formula & symmetry & case & functional & remark & result \\
\hline
Sr$_3$PtAlIn$_2$Sn$_2$ & Amm2 & - & DFT-HSE06 & - & calculated VBM–CBM gap 0.00 eV \\
Pd$_2$Au$_7$CuSn$_6$ & Pm & Ag incorporated on the Au sublattice (site 6 of 7), 1 in 14 & DFT-PBEsol & - & substitution energy E$_{sub}$ 0.04 eV \\
Y$_8$AuGe$_5$ & I$\bar{4}$ & neutral Y vacancy (next to 1 Au and 2 Ge), 28-atom cell & r2SCAN+SOC & - & average DOS within approximately ±0.4 eV of the Fermi level 0.449 states/eV per atom \\
Sr2Pt2Al3 & C2/m & (001) surface, 19.4 Å film & DFT (LDA) & - & average DOS within approximately ±0.2 eV of the Fermi level 0.403 states/eV per atom \\
ordered PbSe$_{0.6}$Te$_{0.4}$ & Immm & neutral Pb-on-Se antisite defect (site 1 of 2), 30-atom cell, from the pure elements & DFT-HSE06 & doubtful: it includes the strain energy of another functional's geometry & defect formation enthalpy ΔH$_f$ 2.98 eV \\
KPtO$_6$I & P312 & F incorporated on the O sublattice, 1 in 18 & DFT (LDA) & - & net magnetic moment of the simulation cell (spin only) 1 Bohr magnetons; highest spin magnetic moment among all atomic sites 0.195 Bohr magnetons \\
TiNi$_2$Cu & Pmmn & - & EAM (force field) & - & atomic volume 12.6 Å³/atom \\
Nb$_3$Pd (010) surface & Cmmm & 4.4 Å film & HSE12s & doubtful: it includes the strain energy of another functional's geometry & surface energy σ 2.17 J/m2 \\
CaLaRh$_4$In$_2$ & P$\bar{6}$m2 & neutral Ca vacancy, 32-atom cell, from the pure elements & DFT-r2SCAN & - & defect formation enthalpy ΔH$_f$ 3.59 eV \\
ZrTiTe$_3$ (010) surface & P2$_1$/m & 3.8 Å film & DFT-HSE06 & - & calculated VBM–CBM gap 0.51 eV \\
RuCoGaGe & F-43m & Si substituting for Ga, 1 in 8 & DFT-r2SCAN & - & lattice constant a 5.876 Å; mean dopant–neighbour distance over the 8 closest atoms 2.486 Å; per-atom volume change ΔV/V$_0$ -0.329 % \\
TiV6Mo5 & Cmmm & - & DFT-HSE06 & - & calculated VBM–CBM gap 0.00 eV \\